Calculated properties

[PBEsol+D3(BJ)] Ga2TeSe in P3m1, sheet, 2 layers (remark: doubtful): electron affinity = 3.84 eV
[DFT-PBEsol] orthorhombic TeO2 in Fdd2, no. 43, (010) surface, thickness t = 13.2 Å: electron affinity = 2.93 eV
[r²SCAN+rVV10] orthorhombic ordered Cd0.4Zn0.6S0.8Se0.2 in Imm2, no. 44, (100) surface, thickness t = 7.9 Å: electron affinity = 3.87 eV
[DFT-r2SCAN] trigonal ordered Cs1.5Rb0.5NaAs in P3m1, no. 156, (11-20) surface, thickness t = 13.5 Å: electron affinity = 2.11 eV
[DFT-r2SCAN] orthorhombic Pb3TeO4I2 in Amm2, no. 38, (010) surface, thickness t = 5.7 Å: electron affinity = 4.13 eV
[DFT-PBEsol] Ca2NF in Fd-3m, (001) surface, 4.9 Å film: electron affinity = 1.65 eV
[HSE06+D3] orthorhombic SbAsTe3 in Pnma, no. 62, atomically thin sheet, N = 3 layers: electron affinity = 4.05 eV
[DFT-r2SCAN] monoclinic La2ScTiO6 in P21/c, no. 14, (010) surface, thickness t = 8.5 Å: electron affinity = 2.25 eV
[r²SCAN+D3(BJ)-ATM+SOC] hexagonal Ba3AlN3 in P63/m, no. 176, (0001) surface, thickness t = 11.1 Å: electron affinity = 1.97 eV
[DFT (LDA)] orthorhombic TlGaO2 in Ima2, no. 46, (010) surface, thickness t = 4.0 Å: electron affinity = 3.33 eV
[DFT-r2SCAN] Mn2GeSe4 in I-42m, (101) surface, 15.2 Å film (remark: not the ground state): electron affinity = 4.92 eV
[DFT-HSE06] tetragonal ordered AlP0.8Sb0.2 in I-4, no. 82, (100) surface, thickness t = 8.8 Å: electron affinity = 4.36 eV
[DFT-r2SCAN] monoclinic GeO2 in C2/m, no. 12, (100) surface, thickness t = 13.7 Å: electron affinity = 5.75 eV
[DFT-HSE06] perovskite InCrO3, (001) surface, thickness t = 7.7 Å (remark: not the ground state): electron affinity = 3.97 eV
[DFT-r2SCAN] trigonal MgBeSe2 in P3m1, no. 156, (11-20) surface, thickness t = 9.7 Å: electron affinity = 2.45 eV
[HSE12] monoclinic PbSnSTe in P21/m, no. 11, (010) surface, thickness t = 4.3 Å: electron affinity = 3.20 eV
[DFT-PBEsol] orthorhombic Sc2Te3 in Fddd, no. 70, (100) surface, thickness t = 8.1 Å: electron affinity = 4.46 eV
[r²SCAN+D3(BJ)] hexagonal MgCdZnSe3 in P63mc, no. 186, (10-10) surface, thickness t = 7.2 Å: electron affinity = 3.74 eV
[HISS] scheelite-type LuVO4 in I41/a, (101) surface, 13.5 Å film: electron affinity = 2.48 eV
[DFT-HSE06] trigonal BaZnOS in P3m1, no. 156, (11-20) surface, thickness t = 6.0 Å: electron affinity = 1.63 eV
[HSE12] orthorhombic K2TlBr3 in Immm, no. 71, (001) surface, thickness t = 20.9 Å: electron affinity = 1.18 eV
[DFT-r2SCAN] ordered GeSe0.5Te0.5, atomically thin sheet (remark: doubtful): electron affinity = 3.54 eV
[DFT-HSE06] tetragonal Mg2GeSe4 in I-42m, no. 121, (101) surface, thickness t = 15.7 Å: electron affinity = 3.90 eV
[DFT (LDA)] CaGaI3 in C2/m, (110) surface, 6.5 Å film: electron affinity = 3.19 eV